Calculated properties

1. orthorhombic LiGdO<sub>2</sub> (Pnma): r2SCAN elongation of the Wulff polyhedron 1.349, equilibrium morphology flatness 1, relative area of the most exposed facet family in the Wulff construction 36 %, weighted surface energy of the Wulff shape 1.09 J/m^2, formation energy E<sub>f</sub> of 5 nm NPs -2.957 eV per atom, Wulff shape sphericity Ψ 0.93
2. Cu2ZnSnTeSe3 (Cm): r2SCAN+rVV10 elongation of the Wulff polyhedron 1.02, equilibrium morphology flatness 1.14, relative area of the most exposed facet family in the Wulff construction 18 %, weighted surface energy of the Wulff shape 0.53 J/m^2, formation energy E<sub>f</sub> of 5 nm NPs -0.293 eV per atom, Wulff shape sphericity Ψ 0.948
3. trigonal CrMnSb<sub>2</sub> (P-3m1): r2SCAN elongation of the Wulff polyhedron 1, equilibrium morphology flatness 1.06, weighted surface energy of the Wulff shape 0.802 J/m^2, formation energy E<sub>f</sub> of 5 nm NPs -0.048 eV per atom, Wulff shape sphericity Ψ 0.95
4. monoclinic ZnCo2B (#12): r2SCAN+rVV10 elongation of the Wulff polyhedron 1.04, equilibrium morphology flatness 1.11, relative area of the most exposed facet family in the Wulff construction 21 %, weighted surface energy of the Wulff shape 2.404 J/m^2, formation energy E<sub>f</sub> of 5 nm NPs 0.053 eV per atom
5. tetragonal ordered Hg<sub>0.8</sub>Cd<sub>0.2</sub>Se<sub>0.8</sub>S<sub>0.2</sub> (I-4m2): r2SCAN+rVV10 elongation of the Wulff polyhedron 1, equilibrium morphology flatness 1.32, relative area of the most exposed facet family in the Wulff construction 31 %, weighted surface energy of the Wulff shape 0.329 J/m^2, formation energy E<sub>f</sub> of 5 nm NPs -0.242 eV per atom, Wulff shape sphericity Ψ 0.91
6. hexagonal Co<sub>3</sub>Ni (P6<sub>3</sub>/mmc): r2SCAN elongation of the Wulff polyhedron 1, equilibrium morphology flatness 1, relative area of the most exposed facet family in the Wulff construction 41 %, weighted surface energy of the Wulff shape 2.516 J/m^2, formation energy E<sub>f</sub> of 5 nm NPs 0.190 eV per atom, Wulff shape sphericity Ψ 0.95
7. rhombohedral Bi<sub>3</sub>Sb (R3m): r2SCAN+D4 elongation of the Wulff polyhedron 1
8. orthorhombic TlSc<sub>4</sub>S<sub>6</sub> (Cmcm): r2SCAN+rVV10 elongation of the Wulff polyhedron 1.09, equilibrium morphology flatness 1.021, weighted surface energy of the Wulff shape 0.65 J/m^2, formation energy E<sub>f</sub> of 5 nm NPs -1.819 eV per atom, Wulff shape sphericity Ψ 0.89
9. Y3Ni4As4 (Immm): r2SCAN elongation of the Wulff polyhedron 1.19, equilibrium morphology flatness 1.12, relative area of the most exposed facet family in the Wulff construction 24 %, weighted surface energy of the Wulff shape 1.192 J/m^2, formation energy E<sub>f</sub> of 5 nm NPs -0.864 eV per atom, Wulff shape sphericity Ψ 0.94
10. orthorhombic Zr<sub>3</sub>N<sub>2</sub> (Immm): r2SCAN elongation of the Wulff polyhedron 1, equilibrium morphology flatness 1.02, relative area of the most exposed facet family in the Wulff construction 63 %, weighted surface energy of the Wulff shape 1.673 J/m^2, formation energy E<sub>f</sub> of 5 nm NPs -1.379 eV per atom, Wulff shape sphericity Ψ 0.83
11. α-PbO2-type GeO<sub>2</sub>: r2SCAN elongation of the Wulff polyhedron 1.019, equilibrium morphology flatness 1.16, relative area of the most exposed facet family in the Wulff construction 31 %, weighted surface energy of the Wulff shape 1.41 J/m^2, formation energy E<sub>f</sub> of 5 nm NPs -1.680 eV per atom, Wulff shape sphericity Ψ 0.95
12. rhombohedral MgGeF<sub>6</sub> (R-3): r2SCAN elongation of the Wulff polyhedron 1.06, equilibrium morphology flatness 1, relative area of the most exposed facet family in the Wulff construction 99 %, weighted surface energy of the Wulff shape 0.48 J/m^2, formation energy E<sub>f</sub> of 5 nm NPs -3.087 eV per atom, Wulff shape sphericity Ψ 0.81
13. PdTe4 (Pmna): r2SCAN elongation of the Wulff polyhedron 1.12, equilibrium morphology flatness 2.249, relative area of the most exposed facet family in the Wulff construction 39 %, weighted surface energy of the Wulff shape 0.15 J/m^2, formation energy E<sub>f</sub> of 5 nm NPs -0.090 eV per atom, Wulff shape sphericity Ψ 0.83
14. Sm5Ga2Bi (I4/mcm): r2SCAN elongation of the Wulff polyhedron 1, equilibrium morphology flatness 1.258, relative area of the most exposed facet family in the Wulff construction 18 %, weighted surface energy of the Wulff shape 0.95 J/m^2, formation energy E<sub>f</sub> of 5 nm NPs -0.487 eV per atom, Wulff shape sphericity Ψ 0.96
15. orthorhombic Pr<sub>6</sub>SiP<sub>4</sub> (Cmcm): r2SCAN+rVV10 elongation of the Wulff polyhedron 1.02, equilibrium morphology flatness 1.024, relative area of the most exposed facet family in the Wulff construction 37 %, weighted surface energy of the Wulff shape 1.02 J/m^2, formation energy E<sub>f</sub> of 5 nm NPs -1.215 eV per atom, Wulff shape sphericity Ψ 0.88
16. tetragonal Cu<sub>2</sub>InBSe<sub>4</sub> (I-4): r2SCAN+rVV10 elongation of the Wulff polyhedron 1.23, equilibrium morphology flatness 1, relative area of the most exposed facet family in the Wulff construction 57 %, weighted surface energy of the Wulff shape 0.493 J/m^2, formation energy E<sub>f</sub> of 5 nm NPs -0.255 eV per atom, Wulff shape sphericity Ψ 0.92
17. Ga2CrTe4 (P-3m1): r2SCAN+rVV10 elongation of the Wulff polyhedron 1, equilibrium morphology flatness 2.7, relative area of the most exposed facet family in the Wulff construction 55 %, weighted surface energy of the Wulff shape 0.27 J/m^2, formation energy E<sub>f</sub> of 5 nm NPs -0.298 eV per atom, Wulff shape sphericity Ψ 0.78
18. tetragonal Nb<sub>3</sub>Si (I-4): r2SCAN elongation of the Wulff polyhedron 1.02, equilibrium morphology flatness 1, relative area of the most exposed facet family in the Wulff construction 15 %, weighted surface energy of the Wulff shape 2.423 J/m^2, formation energy E<sub>f</sub> of 5 nm NPs -0.130 eV per atom, Wulff shape sphericity Ψ 0.98
19. MnFePd6 (P4/mmm): r2SCAN elongation of the Wulff polyhedron 1, equilibrium morphology flatness 1.02, weighted surface energy of the Wulff shape 1.694 J/m^2, formation energy E<sub>f</sub> of 5 nm NPs -0.070 eV per atom, Wulff shape sphericity Ψ 0.95
20. VCoAs (Pnma): r2SCAN elongation of the Wulff polyhedron 1.05, equilibrium morphology flatness 1.1, relative area of the most exposed facet family in the Wulff construction 28 %, weighted surface energy of the Wulff shape 1.76 J/m^2, formation energy E<sub>f</sub> of 5 nm NPs -0.264 eV per atom, Wulff shape sphericity Ψ 0.94
21. ScHf5N3 (C2/m): r2SCAN elongation of the Wulff polyhedron 1.02, equilibrium morphology flatness 1.033, weighted surface energy of the Wulff shape 2.11 J/m^2, formation energy E<sub>f</sub> of 5 nm NPs -1.088 eV per atom, Wulff shape sphericity Ψ 0.94
22. BiTh3Te2 (P4/mmm): r2SCAN+rVV10 elongation of the Wulff polyhedron 1.01, equilibrium morphology flatness 1, weighted surface energy of the Wulff shape 1.035 J/m^2, formation energy E<sub>f</sub> of 5 nm NPs -0.848 eV per atom, Wulff shape sphericity Ψ 0.93
23. rhombohedral Ca<sub>2</sub>Hf<sub>7</sub>O<sub>16</sub> (R-3): r2SCAN+rVV10 elongation of the Wulff polyhedron 1.17, equilibrium morphology flatness 1, relative area of the most exposed facet family in the Wulff construction 77 %, weighted surface energy of the Wulff shape 1.344 J/m^2, formation energy E<sub>f</sub> of 5 nm NPs -3.656 eV per atom, Wulff shape sphericity Ψ 0.86
24. hexagonal MgIrB (P6<sub>2</sub>22): r2SCAN+rVV10 elongation of the Wulff polyhedron 1.07, equilibrium morphology flatness 1, relative area of the most exposed facet family in the Wulff construction 33 %, weighted surface energy of the Wulff shape 1.99 J/m^2, formation energy E<sub>f</sub> of 5 nm NPs -0.282 eV per atom, Wulff shape sphericity Ψ 0.97
25. tetragonal Fe<sub>5</sub>Co<sub>4</sub> (I4/mmm): r2SCAN elongation of the Wulff polyhedron 1, equilibrium morphology flatness 1, weighted surface energy of the Wulff shape 2.715 J/m^2, formation energy E<sub>f</sub> of 5 nm NPs 0.089 eV per atom, Wulff shape sphericity Ψ 0.96
26. alpha-MnO<sub>2</sub>: r2SCAN+U elongation of the Wulff polyhedron 1.635, equilibrium morphology flatness 1, relative area of the most exposed facet family in the Wulff construction 38 %, weighted surface energy of the Wulff shape 1.16 J/m^2, formation energy E<sub>f</sub> of 5 nm NPs -1.720 eV per atom, Wulff shape sphericity Ψ 0.90
27. rhombohedral ScHf<sub>4</sub>N<sub>5</sub> (R-3m): r2SCAN elongation of the Wulff polyhedron 1.01, equilibrium morphology flatness 1, relative area of the most exposed facet family in the Wulff construction 86 %, weighted surface energy of the Wulff shape 1.67 J/m^2, formation energy E<sub>f</sub> of 5 nm NPs -1.798 eV per atom, Wulff shape sphericity Ψ 0.82
28. kagome CoSn: r2SCAN elongation of the Wulff polyhedron 1, equilibrium morphology flatness 1.056, weighted surface energy of the Wulff shape 1.20 J/m^2, formation energy E<sub>f</sub> of 5 nm NPs 0.213 eV per atom, Wulff shape sphericity Ψ 0.96
29. cubic V<sub>2</sub>MoRu (Fm-3m): r2SCAN+rVV10 elongation of the Wulff polyhedron 1, equilibrium morphology flatness 1, relative area of the most exposed facet family in the Wulff construction 43 %, weighted surface energy of the Wulff shape 3.507 J/m^2, formation energy E<sub>f</sub> of 5 nm NPs 0.059 eV per atom, Wulff shape sphericity Ψ 0.97
30. rhombohedral ordered In<sub>0.5</sub>Al<sub>0.5</sub>O (R-3m): r2SCAN elongation of the Wulff polyhedron 1, equilibrium morphology flatness 2.08, relative area of the most exposed facet family in the Wulff construction 38 %, weighted surface energy of the Wulff shape 0.87 J/m^2, formation energy E<sub>f</sub> of 5 nm NPs -2.296 eV per atom, Wulff shape sphericity Ψ 0.83
31. tetragonal Sc<sub>4</sub>Al<sub>2</sub>O (I4/mmm): r2SCAN+rVV10 elongation of the Wulff polyhedron 1, equilibrium morphology flatness 1.47, relative area of the most exposed facet family in the Wulff construction 33 %, weighted surface energy of the Wulff shape 1.335 J/m^2, formation energy E<sub>f</sub> of 5 nm NPs -0.943 eV per atom, Wulff shape sphericity Ψ 0.92
32. tetragonal YNi<sub>2</sub>Ge<sub>2</sub> (I4/mmm): r2SCAN elongation of the Wulff polyhedron 1, equilibrium morphology flatness 1.43, weighted surface energy of the Wulff shape 1.32 J/m^2, formation energy E<sub>f</sub> of 5 nm NPs -0.542 eV per atom, Wulff shape sphericity Ψ 0.90